DFT results

1. rhombohedral Hf2ZrTiO8 (space group R3m), under an applied pressure of 2 GPa: r2SCAN volume change -0.739 %
2. rhombohedral InGa2P3 (space group R3), under an applied pressure of 4.5 GPa: PBE volume change -5.591 %
3. tetragonal Pb2HfTiO6 (space group I4mm), under an applied pressure of 5 GPa: r2SCAN volume change -3.499 %
4. rhombohedral Co3NiSi4 (space group R3), under an applied pressure of 4 GPa: PBE volume change -1.792 %
5. rhombohedral GeSi3 (space group R3m), under an applied pressure of 2 GPa: PBEsol volume change -2.144 %
6. hexagonal La4TiCAs4 (space group P-6m2), under an applied pressure of 2 GPa: PBEsol volume change -3.602 %
7. trigonal InBNAs (space group P3m1), under an applied pressure of 0.5 GPa: rev-vdW-DF2 volume change -1.041 %
8. trigonal MgCdS2 (space group P3m1), under an applied pressure of 2 GPa: LDA volume change -2.866 %
9. Ge3SiC2 (space group P3m1), at 0.5 GPa: r2SCAN+rVV10 volume change -0.753 %
10. trigonal Nb2VN3 (space group P-3m1), under an applied pressure of 1.5 GPa: PBEsol volume change -0.449 %
11. tetragonal BaTi2SnS6 (space group P4/mmm), under an applied pressure of 1 GPa: PBE volume change -1.290 %
12. tetragonal HfW2VN2 (space group P4mm), under an applied pressure of 8 GPa: LDA volume change -2.335 %